crystal	space group	functional	net magnetic moment μ [μ_B/atom]
Fe2 Ir1 Ni2	Pmmm, orthorhombic	r²SCAN	0.98